DFT results

| Formula | Space group | System | experiment | Functional | Remark | Result |
|---|---|---|---|---|---|---|
| YScO3 | Pnma | (001) surface, 10.8 Å film | - | r2SCAN+D3(BJ) | - | specific surface energy 1.79 J m⁻² |
| Mg2Pd3Si | R-3m | neutral Pd-on-Si antisite, 24-atom cell | - | r2SCAN | - | density of electronic states g(E) within roughly 0.4 eV on either side of the Fermi level 0.340 states/eV per atom |
| monoclinic Ba2Pd6BSb | C2/m | - | - | r2SCAN+SOC | doubtful: the average over energy may be far from the value at the Fermi level itself, and can even change the other way | density of electronic states g(E) within roughly 0.4 eV on either side of the Fermi level 0.480 states/eV per atom |
| tetragonal intermetallic RhNi3Al4 | P4/mmm | - | - | BLYP | doubtful: it includes the strain energy of another functional's geometry | ΔH_f -0.71 eV/atom |
| rhombohedral intermetallic LaAg2Zn | R-3m | neutral Ag on the Zn site (Ag_Zn), 32-atom supercell | - | PBEsol | - | density of electronic states g(E) within roughly 0.4 eV on either side of the Fermi level 0.653 states/eV per atom |
| monoclinic AuAlS2 (gold aluminum sulfide) | C2/c | (001) facet, d_slab = 14.6 Å | - | HSE12s | - | E_vac − E_VBM 6.17 eV |
| CdAt2 | R-3m | - | - | rVV10 | without LO-TO splitting | highest Γ-point phonon frequency 126 cm-1 |
| monoclinic intermetallic Zr3Ir | C2 | - | - | LDA | - | density of electronic states g(E) within roughly 0.4 eV on either side of the Fermi level 1.168 states/eV per atom |
| orthorhombic Na2AgAsS4 | Pmn2_1 | - | - | PBEsol | - | average volume per atom 24.4 Å3/atom |
| Ni | - | - | longitudinal speed of sound = 5.6 km/s (approximate), transverse speed of sound = 3.016 km/s (298 K, quasi-isotropic), Debye temperature = 450 K (fcc) | EAM (force field) | - | longitudinal acoustic velocity (polycrystalline average) 5.739 km/s; aggregate shear-wave velocity V_S 3.089 km/s; Debye temperature derived from elastic moduli 463.1 K |
| orthorhombic NbW2MoB4 (niobium tungsten molybdenum boride) | Amm2 | neutral missing B atom (v_B) (site 3 of 3), 24-atom supercell | - | MS-PBEl | doubtful: the average over energy may be far from the value at the Fermi level itself, and can even change the other way | density of electronic states g(E) within roughly 0.4 eV on either side of the Fermi level 0.384 states/eV per atom |
| tetragonal intermetallic Gd2AgZn(110) surface | P4/mmm | d_slab = 7.6 Å | - | HSE06 | - | total magnetic moment per atom 3.95 μ_B/atom |